Simulation summary

tetragonal ordered Sn₀.₅Si₀.₅O₂ (space group P-42₁m, no. 113), neutral V_{O} (next to 2 Si and 1 Sn), 24-atom cell, chemical potentials of the pure elements by PBE+D3(BJ) (remark: doubtful: it includes the strain energy of another functional's geometry) => formation energy E_f 3.81 eV